Task: estimate the PBEsol result for the (110) surface of HfZr4C5 (I4/mmm) (9.3 Å film).
Answer: WF 4.08 eV